PBEsol run on Al2AuCa (space group No. 63) finished: mean density of states in a window of roughly ±0.4 eV centred on E_F = 0.325 states/eV per atom
r²SCAN run on Hf4NbN5 (space group I4/m), neutral N vacancy (next to 5 Hf and 1 Nb), 30-atom cell finished: mean density of states in a window of roughly ±0.4 eV centred on E_F = 0.295 states/eV per atom
HSE06 run on MgPd5Te (space group P4/mmm), I substituting for Te, 1 in 4 finished: mean density of states in a window of roughly ±0.4 eV centred on E_F = 0.223 states/eV per atom
AM05 run on BrCl5Rb2V (space group No. 107), Ta dopant on a vanadium site, 1 out of 4 finished: mean density of states in a window of roughly ±0.4 eV centred on E_F = 0.358 states/eV per atom, spin polarisation in the vicinity of the Fermi level = 95.39 %, cell spin magnetic moment = 3.999 μB, largest atomic spin magnetic moment = 1.447 μB